Task: estimate the transition-state theory on r2SCAN+rVV10 result for the reaction O-H* + Ir(MeCp)(chd) → O-Ir(chd)* + MeCpH (Ir(MeCp)(chd) = (1,3-cyclohexadiene)(methylcyclopentadienyl)iridium) at a full inhibitor layer of (dimethylamino)trimethylsilane (bound by SiMe3(NMe2) + H* → SiC3H9* + C2H7N; 0.7 per nm²) on methylated amorphous SiO2 with 2.8 × 10¹⁴ Si-CH3/cm² and 1.4 × 10¹⁴ OH/cm² (SiOCH model) (1.45 nm² cell, gas at 10 Pa) (remark: not checked against measurements; one patch of a glass that a learned potential made; the slab may have a lower form; with estimated vibrations).
Answer: log10 of the first-order rate constant for desorption of the gaseous product in s⁻¹ at 250 °C 7.4 and log10 of the reaction probability per surface collision at 250 °C -17.0